Calculated properties

Q: What does r2SCAN give for Sc<sub>2</sub>Co<sub>3</sub>Al (R-3m)?
A: The Neel temperature is 647 K, the mean field temperature is 1150 K, the Curie Weiss temperature is 1130 K, the magnon bandwidth is 728 meV and the fastest magnon speed is 12 km/s.

Task: estimate the r2SCAN result for MgCrAu<sub>14</sub> (P4/mmm).
Answer: nearest neighbours (Au–Au) 2.88 Å, nearest neighbours (Cr–Au) 2.88 Å and nearest neighbours (Mg–Au) 2.88 Å

Q: What does HSE06 give for Ag<sub>2</sub>CuSiS<sub>4</sub> (I-4)?
A: The theoretical gap of one spin is 2.98 eV.

Task: estimate the r2SCAN+rVV10 result for holmium(III) selenide (Ho<sub>2</sub>Se<sub>3</sub>) (Fddd).
Answer: electron density of states mass 0.85 m_e, effective density of conduction states at 300 K 2e+19 per cm³, distance to the next conduction band 0.00 eV, hole mass 0.80 m_e, hole density of states mass 1.3 m_e and effective density of valence states at 300 K 3.6e+19 per cm³

Task: estimate the r2SCAN result for MgIn<sub>2</sub>GeO<sub>6</sub> (R3).
Answer: theoretical least direct gap 2.80 eV

Task: estimate the r2SCAN result for TiCo<sub>3</sub>Zn<sub>2</sub> (Cmmm).
Answer: largest spin moment within a sphere 1.26 μB and best other order less best altermagnet -40 meV per magnetic atom

Q: What does r2SCAN give for Ti<sub>3</sub>Ta<sub>2</sub>Mo<sub>3</sub> (Immm)?
A: The resistivity times mean free path along worst axis is 8.36 ×10⁻¹⁶ Ω m².

Task: estimate the r2SCAN result for Hf<sub>2</sub>TiPd<sub>9</sub> (P4/mmm).
Answer: energy of formation -0.80 eV per atom

Q: What does r2SCAN+U+rVV10 give for TlMgVCl<sub>6</sub> (C2/c)?
A: The electron mass (at 21° from [101]) is 2.3 m_e, the electron mass (along b) is 5.4 m_e and the electron mass (at 19° from [10−1]) is 6.4 m_e.

Task: estimate the r2SCAN result for KPdCmO<sub>3</sub> (C2/m).
Answer: distance to the next valence band of its spin 0.06 eV

Task: estimate the HSE06 result for CsZnMoF6 (Imma).
Answer: sizes of the largest moments within atomic spheres (Mo) 1.73 μB

Task: estimate the r2SCAN+rVV10 result for CdC<sub>4</sub>N<sub>2</sub>H<sub>4</sub>Cl<sub>2</sub> (C2/m).
Answer: theoretical band gap 2.82 eV

Q: What does r2SCAN give for LaYRu<sub>2</sub>Ga<sub>2</sub> (P-3m1)?
A: The colour CIELAB (L*) is 84, the colour CIELAB (a*) is 0.00, the colour CIELAB (b*) is 4 and the colour CIELAB (C*) is 4.

Task: estimate the r2SCAN+U result for KCrW2O8 (P-3m1).
Answer: energy of formation -2.27 eV per atom

Q: What does r2SCAN+U give for chromium tantalate (CrTaO<sub>4</sub>) (P2/c)?
A: The largest spin moment within a sphere is 2.44 μB.

Task: estimate the r2SCAN result for Ti<sub>2</sub>MnFeIr<sub>2</sub>Al<sub>2</sub> (P-4m2).
Answer: energy of formation -0.75 eV per atom

Q: What does r2SCAN give for Cu<sub>2</sub>Sn<sub>3</sub> (R-3c)?
A: The states at the Fermi level is 0.39 per eV per atom.

Q: What does r2SCAN give for CrCo5Ga4 (P4/mmm)?
A: The field gradient Vzz (Cr) is -1.46 ×10²¹ V/m², the field gradient's asymmetry (Cr) is 0.00, the quadrupole coupling size (Cr) is 5.29 MHz and the highest NQR line (Cr) is 2.64 MHz.

Q: What does r2SCAN give for La<sub>2</sub>Ni<sub>2</sub>Rh (Immm)?
A: The mean Bader charge (La) is 1.22 e, the mean Bader charge (Ni) is -0.65 e and the mean Bader charge (Rh) is -1.13 e.

Q: What does r2SCAN give for Ba<sub>3</sub>Ni<sub>4</sub>In<sub>4</sub> (I-43m)?
A: The colour CIELAB (L*) is 78, the colour CIELAB (a*) is 0.00, the colour CIELAB (b*) is 7 and the colour CIELAB (C*) is 7.

Task: estimate the r2SCAN result for BaSrGdSbO6 (P-1).
Answer: theoretical least direct gap 4.72 eV and theoretical band gap with spin-orbit coupling 4.54 eV

Q: What does r2SCAN+rVV10 give for Cm2Cu2I (P-6m2)?
A: The mean Bader basin volume (Cm) is 23.7 Å³, the mean Bader basin volume (Cu) is 18.1 Å³ and the mean Bader basin volume (I) is 40.8 Å³.

Q: What does r2SCAN+rVV10 give for CsRb2Ag2Cl7 (I4/mmm)?
A: The electrons per atom (filled shells, Cs 5p) is 6.0, the band centre from the Fermi level (filled shells, Cs 5p) is -6.74 eV, the electrons per atom (filled shells, Rb 4p) is 6.0, the band centre from the Fermi level (filled shells, Rb 4p) is -9.49 eV, the electrons per atom (filled shells, Ag 4d) is 9.5 and the band centre from the Fermi level (filled shells, Ag 4d) is -3.56 eV.

Q: What does r2SCAN give for Ca<sub>2</sub>Pt<sub>4</sub>Sn<sub>3</sub> (Cmce)?
A: The width of hyperbolic range is 0.00 eV and the mean interband ε2 from 800 to 2500 nm is 41.